First-principles data

Task: estimate the Boltzmann equation in the hybrid HSE06, with Se's mass set to 32.1 result for Zn2SeS in P-4m2 (temperature: 300, mass of: Se, mass: 32.1).
Answer: coherence fraction κC/κL at 300 K (HSE06 phonon BTE, one element's mass changed) 0.31 %, proportion of heat-carrying phonon scattering due to 4-phonon interactions at 300 K (Peierls-Boltzmann equation, HSE06 hybrid functional, one element assigned a different mass) 19.8 %, 50% heat accumulation mean free path Λ50 at 300 K from the Boltzmann transport equation (HSE06, mass substitution on one element) 277.8 nm, a-axis phonon thermal conductivity κph at T = 300 K from HSE06 Boltzmann transport with one element's mass artificially changed 27.44 W m-1 K-1, lattice thermal conductivity along the b axis at 300 K from the Boltzmann transport equation in HSE06 with the atomic mass of one element changed 27.44 W m-1 K-1 and c-axis κL at 300 K (HSE06, phonon BTE, one element's mass modified) 27.16 W m-1 K-1

Q: What does Boltzmann equation in the hybrid HSE06, with Ge's mass set to 28.1 give for Sn4GeSi3 in P-43m, No. 215 (temperature: 300, mass of: Ge, mass: 28.1)?
A: The coherence fraction κC/κL at 300 K (HSE06 phonon BTE, one element's mass changed) is 0.41 %, the proportion of heat-carrying phonon scattering due to 4-phonon interactions at 300 K (Peierls-Boltzmann equation, HSE06 hybrid functional, one element assigned a different mass) is 16.3 %, the 50% heat accumulation mean free path Λ50 at 300 K from the Boltzmann transport equation (HSE06, mass substitution on one element) is 863.4 nm, the a-axis phonon thermal conductivity κph at T = 300 K from HSE06 Boltzmann transport with one element's mass artificially changed is 72.15 W m-1 K-1, the lattice thermal conductivity along the b axis at 300 K from the Boltzmann transport equation in HSE06 with the atomic mass of one element changed is 72.15 W m-1 K-1 and the c-axis κL at 300 K (HSE06, phonon BTE, one element's mass modified) is 72.15 W m-1 K-1.

Task: estimate the Boltzmann equation in the hybrid HSE06, with Sn's mass set to 47.9 result for Ga4SnO8 in C2/m (temperature: 300, mass of: Sn, mass: 47.9).
Answer: coherence fraction κC/κL at 300 K (HSE06 phonon BTE, one element's mass changed) 3.05 %, proportion of heat-carrying phonon scattering due to 4-phonon interactions at 300 K (Peierls-Boltzmann equation, HSE06 hybrid functional, one element assigned a different mass) 5.2 %, 50% heat accumulation mean free path Λ50 at 300 K from the Boltzmann transport equation (HSE06, mass substitution on one element) 49.2 nm, a-axis phonon thermal conductivity κph at T = 300 K from HSE06 Boltzmann transport with one element's mass artificially changed 9.07 W m-1 K-1, lattice thermal conductivity along the b axis at 300 K from the Boltzmann transport equation in HSE06 with the atomic mass of one element changed 19.16 W m-1 K-1 and c-axis κL at 300 K (HSE06, phonon BTE, one element's mass modified) 11.30 W m-1 K-1

Q: What does Boltzmann equation in the hybrid HSE06, with Cu's mass set to 114.8 give for chalcopyrite copper indium sulfide (temperature: 300, mass of: Cu, mass: 114.8)?
A: The coherence fraction κC/κL at 300 K (HSE06 phonon BTE, one element's mass changed) is 2.15 %, the proportion of heat-carrying phonon scattering due to 4-phonon interactions at 300 K (Peierls-Boltzmann equation, HSE06 hybrid functional, one element assigned a different mass) is 17.6 %, the 50% heat accumulation mean free path Λ50 at 300 K from the Boltzmann transport equation (HSE06, mass substitution on one element) is 146.7 nm, the a-axis phonon thermal conductivity κph at T = 300 K from HSE06 Boltzmann transport with one element's mass artificially changed is 4.63 W m-1 K-1, the lattice thermal conductivity along the b axis at 300 K from the Boltzmann transport equation in HSE06 with the atomic mass of one element changed is 4.63 W m-1 K-1 and the c-axis κL at 300 K (HSE06, phonon BTE, one element's mass modified) is 5.13 W m-1 K-1.

Q: What does Boltzmann equation in the hybrid HSE06, with Al's mass set to 88.9 give for AlVO4 (aluminum vanadate) in Cmcm, No. 63 (temperature: 300, mass of: Al, mass: 88.9)?
A: The coherence fraction κC/κL at 300 K (HSE06 phonon BTE, one element's mass changed) is 2.10 %, the proportion of heat-carrying phonon scattering due to 4-phonon interactions at 300 K (Peierls-Boltzmann equation, HSE06 hybrid functional, one element assigned a different mass) is 2.8 %, the 50% heat accumulation mean free path Λ50 at 300 K from the Boltzmann transport equation (HSE06, mass substitution on one element) is 67.3 nm, the a-axis phonon thermal conductivity κph at T = 300 K from HSE06 Boltzmann transport with one element's mass artificially changed is 17.59 W m-1 K-1, the lattice thermal conductivity along the b axis at 300 K from the Boltzmann transport equation in HSE06 with the atomic mass of one element changed is 14.57 W m-1 K-1 and the c-axis κL at 300 K (HSE06, phonon BTE, one element's mass modified) is 12.28 W m-1 K-1.